First-principles data

When Cu4Ge4Ta5 (space group P-1) is calculated with HISS, the electronic density of states near the Fermi level (within about 0.4 eV) is 0.212 states/eV per atom.